First-principles data

BPSG (Si28B6P4O75 model, Si:B:P = 14:3:2), reaction Si-O + H2O → Si-OH + H-O of one molecule with one Si-O bond, for cleavage of one 1.62 Å bond selected for a low transition-state energy, where the attacked Si has 4 O neighbors and the departing O has 2 Si neighbors, with an Si–O–Si angle of 133° / PBE0-D3(BJ) on r²SCAN+rVV10 geometries (remark: barely checked against measurements; the glass is a bond-switching model; probably about 0.2 eV too low, to judge by coupled cluster on molecules) / transition-state energy (relative to the free gas and the empty glass): 0.42 eV / activation barrier (from the molecule's lowest state beside the bond): 1.33 eV
Al(NMe2)3 adsorbed on Si(100)-(2×1), with one H on each dimer atom, adsorbed without dissociation, 0.85/nm² / ωB97M-V//r²SCAN+rVV10 (remark: not checked against measurements; counts from the monomer, though the vapour can be largely dimers; at best metastable, as a reacted form is lower in r2SCAN+rVV10) / adsorption energy (negative if bound): -0.74 eV
monoclinic zirconium dioxide [P21/c], hydrogen on the oxygen site, 4e Wyckoff site with mixed coordination by zirconium (3) and oxygen (1), ⟨d⟩ = 2.21 Å over all neighbours / DD-RSH-CAM (remark: this method missed its lab check) / highest stable charge: 1 e / lowest stable charge: -1 e
β-Si3N4(0001) surface terminated with 6.0 NH2 and 6.0 NH per nm², band of the Si-H stretch of SiH3 bonded to N (2 modes per cell) at the reacting site after the step N-H* + SiH3(NiPr2) → N-SiH3* + HNiPr2, supercell cross-section 1.5 nm² / rev-vdW-DF2 (remark: such values missed their lab check in r2SCAN+rVV10; the product may have lower forms) / harmonic wavenumber (intensity-weighted mean): 2120 cm-1
HfCp2Me2 adsorbed on Mo(110), with half a layer of O in threefold hollows (2×1), coverage 0.89 per nm², intact / rev-vdW-DF2 (remark: not checked against measurements; at best metastable, as a reacted form is lower in r2SCAN+rVV10) / adsorption energy (negative if bound): -1.18 eV
ferroelectric orthorhombic hafnia, palladium on the hafnium site / HSE06 (remark: the carriers may be the host's own; a charge may not be stable) / highest stable charge: 2 e
amorphous Ga-Zn oxide (Ga:Zn = 1:2), O atom (of a hydroxyl; neighbours Ga at 1.97 Å (which has 4 O), Zn at 1.98 Å (4 O); H at 0.979 Å; 0.98 Å from the defect) at interstitial H (charge +1; as a hydroxyl; nearest metals Zn at 2.3 Å, Ga at 2.4 Å, Ga at 2.8 Å, Zn at 3.0 Å and Zn at 3.1 Å) / HSE06 on r²SCAN geometries (remark: such values missed their lab check; a learned potential made the glass; includes a lasting rearrangement of the glass) / quadrupole coupling C_Q of ¹⁷O: 6.75 MHz / field-gradient asymmetry η: 0.65
W native oxide (a-WO3 model, OH coverage 4.1 nm⁻²) versus a-SiO2 (OH coverage 4.1 nm⁻²), initial uptake of (ethylcyclopentadienyl)(pyrrolyl)ruthenium with no inhibitor, 10 Pa precursor partial pressure / transition-state theory on optB88-vdW//r²SCAN+rVV10 (no better than guessing on published processes) (remark: r2SCAN+rVV10 missed its lab check on sticking probabilities; first steps on ideal surfaces, not a film's selectivity; one patch of a glass that a learned potential made; the slab has a lower form; this approach missed its lab check on selectivity; uptake on SiO2 is rough) / log10 of the uptake rate on oxidised W over that on SiO2 (150 °C): 0.0 / log10 of the uptake rate on oxidised W over that on SiO2 (350 °C): 2.1